Computed values

HSE06@PBE predicts that a (010) slab of monoclinic PbZnS$_2$ (Cm) (3.7 Å thick) has a conduction band minimum below the vacuum level of 2.70 eV.
PBE+D3(BJ) predicts that a neutral Mo interstitial in TaWMo2Se8 (Pmm2) (24-atom cell) (remark: doubtful) has a density of states N(E) averaged over approximately E$_F$ ± 0.4 eV of 0.479 states/eV per atom.